Calculated properties

zinc blende GaAs [F-43m], Pd substitutional on Ga, charge 0, spin 3/2, about Td symmetry, nucleus: Pd with 4 As at 2.45 to 2.46 Å, part of the defect and with the most spin by HSE06 (remark: transition-metal guests' couplings missed their lab check; the ground state is unsure; the orbital term is left out, and may be large) => b(¹⁰⁵Pd) [A∥ = a + 2b] 0.00 MHz